Formula & System & Method & C-Mo-N angle [degrees] & EtCp-Mo-N angle [degrees] \\
\hline
gaseous Mo(EtCp)(CO)2(NO)⁻ & doublet, anion of: dicarbonyl(ethylcyclopentadienyl)(nitrosyl)molybdenum & ωB97X-D3(BJ) & 96 & 122 \\